crystal & system & method & remark & result \\
\hline
reaction Ru(C2H5)Cp(CO)2* + O* → Ru(C2H4)Cp(CO)2* + OH* on Ru(0001) & - & r²SCAN+rVV10//rev-vdW-DF2 & the same calculation in rev-vdW-DF2 missed its lab check & energy barrier measured from the isolated adsorbed reactants 1.72 eV \\
CCHCHC(C)CHC* → CCHCHCCHC* + C* on Ir(111) & - & r²SCAN+rVV10//rev-vdW-DF2 & the same calculation in rev-vdW-DF2 missed its lab check; the saddle is mainly another motion than the bond's breaking & activation energy from the adsorbed reactant 1.42 eV \\
CHCCHCC* dissociation into CCCHCC* + H* on ScSi(010) (Sc/Si termination, c < a < b setting) & - & harmonic transition-state theory on optB88-vdW//rev-vdW-DF2 & the same calculation in rev-vdW-DF2 missed its lab check on barriers & log₁₀ of the forward rate constant k$_f$ (s⁻¹) at 200 °C 4.8; log₁₀ of the forward rate constant k$_f$ (s⁻¹) at 300 °C 6.3; log₁₀ of the forward rate constant k$_f$ (s⁻¹) at 400 °C 7.3; log10 of the reverse rate constant in s⁻¹ at 300 °C, per site at unit coverages 5.6 \\
single Rh atom adsorbed on bare Ge(100) in the p(2×2) asymmetric-dimer reconstruction & any adsorbate–surface reaction included & rev-vdW-DF2 & the same calculation in r2SCAN+rVV10 missed its lab check; an atom lies within the surface; it reacts with the surface, and a lower structure may well be missing & E$_b$ = E$_{slab}$ + E$_{atom}$ − E$_{slab}$+atom 5.17 eV \\
aqueous cleavage of the Si-O bond of Si(CH(CH3)2)(OH)2-OSiH3 (a cluster model of a low-k film or a silane's monolayer) by HF & associative attack at 1 molar etchant, with 3 more water molecules included explicitly & r²SCAN-D4/SMD//B3LYP-D4 & this method missed its lab check; the change with temperature is unreliable & log₁₀(k$_{TST}$/s⁻¹) per bond (80 °C, [etchant] = 1 M) 2.3 \\
α-quartz SiO2(10-10) with 7.6 vicinal silanols per nm² & reaction O-H* + HfCl4 → O-HfCl3* + HCl (first ligand exchange), surface supercell of 1.31 nm² & r²SCAN+rVV10 & - & difference in zero-point energy between the transition state and the adsorbed state -0.10 eV; zero-point correction to E$_{TS}$, with the separated reactants as the zero of energy -0.09 eV; ΔE$_{ZPE}$ of adsorption, prior to reaction 0.01 eV; ΔZPE of reaction (separated reactants → separated products) -0.13 eV \\
polar orthorhombic (Pca21) ZrO$_2$ with Si on 6.25% of the cation sites & film orientation (111), -1% biaxial strain, Zr$_{30}$Si$_2$O$_{64}$ simulation cell, one quasi-random structure & DFT-PBEsol & not checked against measurements & ⟨ε^S⟩, static relative permittivity 28.5; out-of-plane static dielectric constant at fixed strain 30.0; mean electronic dielectric constant 5.37; static dielectric constant along the long a axis at fixed strain 20.4; static dielectric tensor component ε$_{22}$ at constant strain 30.3; static dielectric tensor component ε$_{33}$ at fixed strain, with 3 along the polar axis c 34.8 \\
the aqueous cleavage of the Si-C bond of SiF3-CH3 (a cluster model of a low-k organosilicate) by OH⁻ with N(CH3)4⁺ & 3 further explicit waters, etchant at 1 mol/L, its parts already together, associative path & ωB97M-V/SMD//B3LYP-D4 & this method missed its lab check & ΔE$_{el}$(separated reactants → reactant complex) -18.6 kJ mol⁻¹; E$_{elec}$ rel. to isolated reactants (TS1, Si-O formation/H transfer) -17.0 kJ mol⁻¹; electronic energy change on forming the intermediate adduct from the isolated reactants -121.3 kJ mol⁻¹; electronic energy of the second transition state relative to the separated reactants (Si-O forms, Si-C breaks and H transfer) 23.0 kJ/mol; ΔE$_{elec}$ of the product complex vs. separated reactants -218.9 kJ mol⁻¹ \\